DFT results

compound  symmetry  system  method  remark  result
Si  Fd-3m, No. 227  Ge substituting for Si at the vacancy-type Frank partial dislocation, Burgers vector 1/3⟨111⟩, line along ⟨110⟩, fault plane (111), core structure: 5/7 ring, with every atom fourfold, one defect per 15.4 Å of line  DFT-r2SCAN  this method missed its lab check  binding energy to the dislocation (positive if they attract, Fermi level 0.15 eV above the valence band) 0.13 eV; binding energy to the dislocation (positive if they attract, Fermi level 0.54 eV above the valence band) 0.13 eV
SiC  P63mc, No. 186  substitutional F on the C site at the C-core vacancy-type Frank partial, 4H polytype, Burgers vector 1/4[0001], line along ⟨11-20⟩, fault plane (0001), lowest core structure found, one defect per 12.3 Å of line  DFT-r2SCAN  this method missed its lab check in Si  binding energy to the dislocation (positive if they attract, charge +1) 4.24 eV; binding energy to the dislocation (positive if they attract, charge 0) 5.42 eV
InP  F-43m, No. 216  substitutional Ge on the In site at the P-core undissociated 60° dislocation, Burgers vector 1/2⟨110⟩, line along ⟨110⟩, glide plane (111), core structure: glide set, with a 5/7 ring and a single period, one defect per 16.7 Å of line  DFT-r2SCAN  this method missed its lab check in Si; includes the potential of a charged line, which depends on the cell  binding energy to the dislocation (positive if they attract, Fermi level 0.53 eV above the valence band) 0.71 eV; binding energy to the dislocation (positive if they attract, Fermi level 0.89 eV above the valence band) 0.71 eV
GaAs  F-43m, No. 216  Bi substituting for As at the As core of a 90° Shockley partial, Burgers vector 1/6⟨112⟩, line along ⟨110⟩, glide plane (111), core structure: glide set, with the double-period reconstruction, one defect per 16.0 Å of line  DFT-r2SCAN  this method missed its lab check in Si  binding energy to the dislocation (positive if they attract, charge 0) 0.54 eV
GaSb  F-43m  Cd on Ga's site at the Sb core of the 30° Shockley partial, Burgers vector 1/6⟨112⟩, line along ⟨110⟩, glide plane (111), core structure: glide set, with its core atoms paired along the line, one defect per 17.3 Å of line  HSE06 on r²SCAN geometries  the same calculation in r2SCAN missed its lab check in Si; includes the potential of a charged line, which depends on the cell; an electronic state is unsure  binding energy to the dislocation (positive if they attract, charge -1) 0.44 eV